First-principles data

Experimentally, CaF2 (Fm-3m) has a Poisson's ratio of 0.283 (polycrystal, 298 K, Hill average computed from single-crystal elastic constants), a longitudinal speed of sound of 6.66 km/s (fluorite, polycrystal), a transverse speed of sound of 3.62 km/s (fluorite, isotropic polycrystalline average) and a Debye temperature of 470 K (calorimetric, Debye fit near T = 0.3 theta). GGA-PBEsol gives fluorite CaF2 a ν_VRH of 0.291, a polycrystalline longitudinal sound velocity of 6.630 km s⁻¹, a transverse sound velocity vt of the polycrystalline aggregate of 3.599 km s⁻¹ and an elastic-constant Debye temperature TD of 505.2 K. MACE-MPA-0 (machine-learned potential) predicts that AlNbO4 in Cmmm has a shear modulus (VRH average) of 99.05 GPa, an E_VRH of 254.6 GPa, a relative energy vs. the I-4m2 polymorph of -18.40 meV per atom, a ν_VRH of 0.285, a polycrystalline longitudinal sound velocity of 8.326 km s⁻¹ and a transverse sound velocity vt of the polycrystalline aggregate of 4.563 km s⁻¹. r2SCAN+SOC predicts that LaPtCu4 in F-43m has an electronic density of states near the Fermi level (within about 0.2 eV) of 0.542 states/eV per atom. MACE-MPA-0 (machine-learned potential) gives AuCaO2 in C2/m a lowest zone-center optical phonon frequency (negative if imaginary) of 70.11 1/cm. SevenNet-0 (machine-learned potential) predicts that AgNb3Ru4 in I4/mmm has a volume of 16.1 A^3/atom. HISS+SOC predicts that AsBa4BiO8 in Cmmm (-0.75% [100] uniaxial strain) has a calculated band gap of 3.06 eV. HSE12s predicts that Cu2LaMg in Fm-3m (remark: without LO-TO splitting) has a highest-frequency Γ mode without LO–TO splitting of 192 1/cm. GGA-PBEsol gives PSc3Te2 in I4/mmm (keeping the In3PTe2 lattice) (remark: without LO-TO splitting) a highest-frequency Γ mode without LO–TO splitting of 380 1/cm.